LaCeBr6 in P-6 by r2SCAN+U => mean Bader basin volume (La) 20.9 Å³, mean Bader basin volume (Ce) 20.3 Å³, mean Bader basin volume (Br) 33.5 Å³
Ti3MoGa2 in No. 123 by DFT (r2SCAN) => shear modulus 51.0 GPa, Young's modulus 136 GPa, Poisson ratio 0.34, density 6.66 g/cm³, hydrostatic bulk modulus 139 GPa, universal anisotropy index 0.54
C7H3N4I in No. 4 by r2SCAN+rVV10 shifted to the HSE06 gap => refractive index at 589 nm (at 25° from a) 1.73, refractive index at 589 nm (along b) 2.11, refractive index at 589 nm (at 18° from c) 2.26
Tl3IrF7 in No. 8 by r2SCAN+rVV10 shifted to the HSE06 gap => refractive index at 589 nm (at 10° from a) 1.80, refractive index at 589 nm (along b) 1.89, refractive index at 589 nm (nearly perpendicular to the ab plane) 2.34
HfCoAl4 in No. 51 by DFT (r2SCAN) => magnetic moment 0.09 μB/atom
Ag2GaBi in No. 166 by DFT (r2SCAN) => absorption of a small sphere in water (400 to 700 nm) 17 μm²/μm³, absorption of a small sphere in water (700 to 1350 nm) 3.0 μm²/μm³
Mg4HfPd5 in P4/mmm by DFT (r2SCAN) => bulk modulus 88 GPa
Tl3TiCl7 in No. 8 by r2SCAN+rVV10 shifted to the HSE06 gap => calculated onset above band gap 0.06 eV, onset of direct absorption at 10 per μm 2.58 eV, direct absorption at 589 nm 0.00 per μm, efficiency of an ideal solar cell 0.5 μm thick by direct absorption 11.6 %
NiAl2Si in P-3m1 by DFT (r2SCAN) => wavelength (dip in reflectance) 410 nm, reflectance (dip in reflectance) 47 %
Sr7Ca3 in C2/m by DFT (r2SCAN) => plasma frequency 1.81 eV, rms Fermi velocity 4.07 ×10⁵ m/s, resistivity times mean free path 67.8 ×10⁻¹⁶ Ω m², lowest plasma frequency 1.73 eV, highest plasma frequency 1.88 eV, resistivity times mean free path along best axis 58.2 ×10⁻¹⁶ Ω m²
K2LiCrCl6 in No. 164 by r2SCAN+U+rVV10 => formation energy -1.91 eV/atom
PbYInBr6 in No. 163 by r2SCAN+rVV10 => energy above hull 36 meV/atom, cohesive energy 3.54 eV/atom, density 4.49 g/cm³, formation energy with spin-orbit coupling -1.399 eV/atom
Li2PbSiSe2S2 in No. 5 by DFT (r2SCAN) => calculated band gap 2.26 eV
Ba5InGa2 in I4/mcm by DFT (r2SCAN) => calculated band gap 0.00 eV
Eu2Zn2As3 in No. 12 by DFT (r2SCAN) => elastic constant (C46) -3.1 GPa
CaY2Rh3 in No. 123 by DFT (r2SCAN) => interband ε2 (3 eV) 8.2, interband ε2 (5 eV) 9.7
ScTi2N in No. 65 by DFT (r2SCAN) => width of hyperbolic range 0.00 eV, mean interband ε2 from 800 to 2500 nm 25
IrCu3Zn4 in No. 51 by DFT (r2SCAN) => interband ε2 (0.5 eV) 112, interband ε2 (0.75 eV) 54, interband ε2 (1 eV) 36, interband ε2 (1.25 eV) 27, interband ε2 (1.5 eV) 19, interband ε2 (2 eV) 13
ScTiS3 in No. 12 by DFT (r2SCAN) => field gradient Vzz (Sc) 0.61 ×10²¹ V/m², field gradient's asymmetry (Sc) 0.09, quadrupole coupling size (Sc) 3.24 MHz, highest NQR line (Sc) 0.693 MHz, field gradient Vzz (Ti) 2.29 ×10²¹ V/m², field gradient's asymmetry (Ti) 0.93
KTlCaCl6 in No. 163 by r2SCAN+rVV10 => nearest neighbours (Tl–Cl) 2.61 Å, nearest neighbours (Ca–Cl) 2.73 Å, nearest neighbours (K–Cl) 3.09 Å
Ca2CoWO6 in No. 146 by r2SCAN+U => formation energy -2.61 eV/atom
Sr2FeAs2O6 in C2/m by r2SCAN+U => electron mass (along b) 0.51 m_e, electron mass (at 8° from [10−1]) 1.1 m_e, electron mass (at 6° from [101]) 1.8 m_e
GdNiGa4 in No. 63 by DFT (r2SCAN) => log moment slope with log volume 0.05, hydrostatic bulk modulus 95.0 GPa
CsUH2Cl8 in No. 2 by r2SCAN+rVV10 => electron density of states mass 8.0 m_e, effective density of conduction states at 300 K 5.7e+20 per cm³, distance to the next conduction band of its spin 0.01 eV, distance to the conduction bottom of the other spin 0.26 eV, hole density of states mass 22 m_e, effective density of valence states at 300 K 2.7e+21 per cm³
Mg3Ru3Ge2Si in No. 189 by DFT (r2SCAN) => formation energy -0.41 eV/atom
CaPdAl3 in Pnma by DFT (r2SCAN) (remark: metallic, and in good metals electrons carry most of the heat) => bulk over shear modulus 1.86, longitudinal sound speed 5.91 km/s, transverse sound speed 3.31 km/s, mean sound speed 3.68 km/s, Debye temperature 409 K, minimum lattice thermal conductivity 0.97 W/(m K)
Ti12PdAl3 in No. 123 by DFT (r2SCAN) => volume 16.5 Å³/atom
Ba6Co25S27 in No. 2 by hybrid DFT (HSE06) => calculated least direct gap 0.95 eV
CsTlCo2Br6 in C2/c by r2SCAN+U+rVV10 => sizes of spin moments (with spin-orbit coupling, Co) 2.58 μB
InGeAsS in No. 156 by r2SCAN+rVV10 => quadrupole coupling size (Ge) 12.6 MHz, highest NQR line (Ge) 2.10 MHz, field gradient Vzz (As) -11.2 ×10²¹ V/m², field gradient's asymmetry (As) 0.00, quadrupole coupling size (As) 84.5 MHz, highest NQR line (As) 42.3 MHz
Na3BaSr2BiSb2 in No. 38 by r2SCAN+rVV10 => electrons per atom (filled shells, Ba 5p) 6.0, band centre from the valence band top (filled shells, Ba 5p) -13.55 eV, electrons per atom (filled shells, Bi 6s) 1.8, band centre from the valence band top (filled shells, Bi 6s) -9.76 eV, electrons per atom (filled shells, Bi 6p) 4.8, band centre from the valence band top (filled shells, Bi 6p) -1.16 eV
C6H6BNO4 in No. 14 by r2SCAN+rVV10 => distance to the next valence band 0.00 eV